Calculated properties

rev-vdW-DF2 run on palladium adatom on free-standing single-layer 1T-HfS2 (remark: not checked against measurements) finished: binding energy of the free neutral atom to the sheet (positive if bound) = 3.41 eV
HSE06 run on interstitial Fe inside the layer in free-standing monolayer 2H-MoSe2 (remark: the same atoms are lower as another defect; not checked against measurements) finished: binding energy of the free neutral atom to the sheet (positive if bound) = -0.18 eV
r2SCAN+rVV10 run on an adatom of F on free-standing monolayer phosphorene (remark: not checked against measurements) finished: binding energy of the free neutral atom to the sheet (positive if bound) = 2.97 eV
rev-vdW-DF2 run on extra O atom on the surface of free-standing puckered monolayer GeSe (remark: the same atoms are lower as another defect; not checked against measurements) finished: binding energy of the free neutral atom to the sheet (positive if bound) = 4.03 eV
HSE06 run on tin adatom on free-standing single-layer 1T-SnSe2 (remark: depends on the cell's size; not checked against measurements) finished: binding energy of the free neutral atom to the sheet (positive if bound) = 2.71 eV
r2SCAN+rVV10 run on N_ad on free-standing ML 2H-MoS2 (remark: the same atoms are lower as another defect; not checked against measurements) finished: binding energy of the free neutral atom to the sheet (positive if bound) = 1.13 eV
HSE06 run on intralayer Cr interstitial in free-standing monolayer 2H-WS2 (remark: the same atoms are lower as another defect; not checked against measurements) finished: binding energy of the free neutral atom to the sheet (positive if bound) = -2.55 eV
r2SCAN+rVV10 run on chlorine adatom on free-standing single-layer 1T-HfSe2 (remark: depends on the cell's size; not checked against measurements) finished: binding energy of the free neutral atom to the sheet (positive if bound) = 1.29 eV
rev-vdW-DF2 run on Au adatom on free-standing monolayer SnO (remark: not checked against measurements) finished: binding energy of the free neutral atom to the sheet (positive if bound) = 1.79 eV
rev-vdW-DF2 run on an adatom of H on the S face on free-standing monolayer MoSSe (Janus 2H) (remark: not checked against measurements) finished: binding energy of the free neutral atom to the sheet (positive if bound) = 0.86 eV
r2SCAN+rVV10 run on Ti_ad on free-standing ML 2H-WSe2 (remark: the same atoms are lower as another defect; not checked against measurements) finished: binding energy of the free neutral atom to the sheet (positive if bound) = 1.56 eV
HSE06 run on an adatom of S on free-standing monolayer GaS (remark: the same atoms are lower as another defect; not checked against measurements) finished: binding energy of the free neutral atom to the sheet (positive if bound) = 1.29 eV
rev-vdW-DF2 run on O_ad on free-standing ML 2H-MoTe2 (remark: the same atoms are lower as another defect; not checked against measurements) finished: binding energy of the free neutral atom to the sheet (positive if bound) = 3.07 eV
r2SCAN+rVV10 run on an adatom of H on free-standing monolayer 2H-WTe2 (remark: the same atoms are lower as another defect; not checked against measurements) finished: binding energy of the free neutral atom to the sheet (positive if bound) = 0.62 eV
rev-vdW-DF2 run on an adatom of K on free-standing monolayer InSe (remark: depends on the cell's size; not checked against measurements) finished: binding energy of the free neutral atom to the sheet (positive if bound) = 2.10 eV
r2SCAN+rVV10 run on isolated Si adatom on an unsupported hBN monolayer (remark: not checked against measurements) finished: binding energy of the free neutral atom to the sheet (positive if bound) = 0.75 eV